When monoclinic ordered Hf0.5Zr0.5I2 [P21/m, monoclinic] is calculated with DFT-HSE06, the net magnetic moment is 0.0 μB/atom. We ran DFT-PBE on β′-AgMg and found that its computed band gap is 0.0 eV. Measurements on it find a band gap of 0 eV (metallic, no gap). When trigonal ZnSrSbH [P3m1, trigonal] is calculated with DFT-r2SCAN, the computed least direct gap is 1.87 eV. We ran DFT-r2SCAN on monoclinic CuLa2CsSe6 [C2/m, monoclinic] and found that its volume is 30 Å³/atom. When rhombohedral RuCrBa2O6 [R-3m, rhombohedral] is calculated with DFT-r2SCAN, the largest atomic moment is 2.13 μB. When tetragonal Fe2LuSi2 [I4/mmm, tetragonal] (spin-restricted) is calculated with DFT-r2SCAN, the volume is 14 Å³/atom. When HgTiO3 [R-3c] is calculated with DFT-PBE, the volume is 12 Å³/atom. We ran DFT-r2SCAN on hexagonal Rh6SrSb4 [P-6m2, hexagonal] and found that its net magnetic moment is 0.0 μB/atom.